Calculated properties

With PW91, we obtain for quaternary Heusler VFeCoSi a density of states within about 0.4 eV of the Fermi level of 0.619 states/eV per atom, a spin polarisation near the Fermi level of 66.99 % and a largest spin moment on one atom of 1.041 μB. With DFT (LDA), we obtain for BaCuP in P6_3/mmc, no. 194 a density of states within about 0.2 eV of the Fermi level of 0.211 states/eV per atom. With DFT-PBE, we obtain for wurtzite HgS (10-10) (7.4 Å film) a mean distance to the nearest neighbour of 2.506 Å, a distance between the film's outermost nuclei of 5.490 Å and a shortest distance between two atoms of 2.469 Å. With DFT-r2SCAN, we obtain for K4CdP2 in R-3m a volume of 36.1 Å³ per atom. With DFT (LDA), we obtain for Mn3Sn (0001) in P6_3/mmc, no. 194 (4.3 Å film) a work function of 4.45 eV. With PET-MAD-S 1.6 (machine-learned potential), we obtain for V2WC3 in P-62c, no. 190 an energy of formation of -0.34 eV per atom. Calculations on HfZrTi2N4 (11-20) in R-3m, no. 166 (6.3 Å film) with DFT-PBE yield a mean distance to the nearest neighbour of 2.050 Å, a distance between the film's outermost nuclei of 4.587 Å and a shortest distance between two atoms of 1.970 Å. Calculations on the (110) surface of Nb3Mo4 in C2/m (13.1 Å film) with DFT-PBE yield a density of states within about 0.2 eV of the Fermi level of 0.730 states/eV per atom. With PET-OMAD-S (machine-learned potential), we obtain for CsKPdBr4 in Pmmm, no. 47 a volume of 37.0 Å³ per atom. With DFT-r2SCAN, we obtain for γ-SnF2 (001) (8.2 Å film) an electron affinity of 2.12 eV. With DFT (LDA), we obtain for Ag4WO4 (001) in I4/mmm, no. 139 (9.7 Å film) a surface energy of 0.33 J/m². Calculations on the (0001) surface of C40 VSi2 in P6422 (12.6 Å film) with WC yield a net moment of 0.14 μB per atom. With DFT-PBE, we obtain for TiW2 in Fmmm, no. 69 a density of states within about 0.2 eV of the Fermi level of 1.016 states/eV per atom and a mean Fermi velocity of 4.453 10⁵ m/s. With DFT-PBEsol, we obtain for Li2NaHg in Fm-3m, no. 225 a calculated band gap of 0.00 eV. Calculations on ordered Sn0.5Si0.5O2 in P2, no. 3 with revPBE (remark: doubtful: it includes the strain energy of another functional's geometry) yield an energy of formation of -1.92 eV per atom. Calculations on the (001) surface of MoGe in P213 (9.9 Å film) with PET-OMAD-S (machine-learned potential) yield a surface energy of 1.99 J/m².